DFT results

| compound | space group | system | theory | remark | result | lab value |
|---|---|---|---|---|---|---|
| Ni₃Pt₃Fe₂ | P4̄m2 | -2% isotropic strain within the (001) plane | DFT (PBEsol) | - | net spin moment 1.15 Bohr magnetons per atom | - |
| Zr₅Ge₃ | P6₃/mcm | +1% uniaxial deformation along [0001] | SevenNet-0 (machine-learned potential) | - | volume 20.3 Å^3/atom | - |
| NiCa₂F₆ | Cmce | - | PBE+U | - | maximum atom-resolved spin moment 1.840 Bohr magnetons | - |
| ordered CuTa₀.₅Nb₀.₅O₃ | R32 | - | DFT-LDA | - | formation energy per atom -2.31 eV/atom | - |
| beta-Ge₃N₄ | P6₃/m | - | r2SCAN meta-GGA | - | direction-averaged optical dielectric constant 4.806 | - |
| ordered Cd₀.₅Zn₀.₅S₀.₅Se₀.₅ | P3m1 | biaxially strained by -2.25% in the (0001) plane, cell otherwise fixed | Stillinger-Weber (force field) | without LO-TO splitting | highest phonon wavenumber at q = 0 (without LO–TO splitting) 445 cm-1 | - |
| A-La₂O₃ | - | - | GW (G0W0@PBE) | - | theoretical band gap Eg 5.66 eV | band gap 6.0 eV (indirect, approximate) |
| rhombohedral AlBiO₃ | R3c | -2.4% uniaxial deformation along [0001] | PW91 | - | hole effective mass (harmonic mean over directions) 1.187 m_0 | - |